Simulation summary

Si(110) slab with H atoms on the remaining surface sites, band of the Si-H stretch of SiH2 bonded to Cl and Ge (2 modes per cell) at the reacting site before the step SiH2Cl* → SiH* + HCl(g) (at two bonded surface atoms (Ge-SiH2Cl and Ge-H)), 1.3 nm² supercell by rev-vdW-DF2 (remark: not checked against measurements) => infrared intensity per cell for polarization perpendicular to the surface 4.7 km/mol